When a defect pair of a vacancy on the O sublattice and O-site F in ferroelectric orthorhombic HfO$_{2}$ (charge 0, spin 1/2, on the O site with 3 Hf at a mean 2.10 Å and the O site with 4 Hf at a mean 2.18 Å, about C1 symmetry, nucleus: Hf with 6 O at 2.06 to 2.22 Å, 3.25 Å from the atom with the most spin) is calculated with DD-PBE0 on HSE06 geometries (remark: the electron may be partly the host's own), the net spin on the atom (in its Voronoi cell) is 0.116 electrons.
We ran DD-PBE0 on HSE06 geometries on a defect pair of Si-site B and Si-site Al in 4H-SiC (P6$_{3}$mc, #186) (4H polytype, charge -1, spin 1/2, on the hexagonal site of Si and the quasi-cubic site of Si, about Cs symmetry, nucleus: Si with 4 C at 1.85 to 1.90 Å, 1.86 Å from the atom with the most spin, mean of 2 alike) and found that its net spin on the atom (in its Voronoi cell) is 0.007 electrons.